Calculated properties

crystal; space group; functional; bulk modulus [GPa]
monoclinic CaO4Y; Cm; MACE-MPA-0 (machine-learned potential); 94
hexagonal AuIn4La12Pd; P-62m; DFT-PBEsol; 43